r2SCAN predicts that an O atom (neighbours Ga at 1.89 Å (which has 4 O), Zn at 1.89 Å (2 O), Zn at 1.97 Å (4 O); 3.33 Å from the defect) at an O vacancy (charge +1; the missing O was bonded to 2 In and 1 Zn; nearest metals Zn at 1.9 Å, In at 2.3 Å, In at 2.5 Å, Ga at 3.1 Å and Ga at 3.8 Å) in low-density a-InGaZnO<sub>4</sub> (ρ = 5.24 g/cm³) (remark: a learned potential made the glass; this form is never the stable one in HSE06) has a site-projected s spin magnetisation (PAW sphere) of 0.006 electrons and an α minus β p-electron population in the atom's PAW sphere of 0.040 electrons.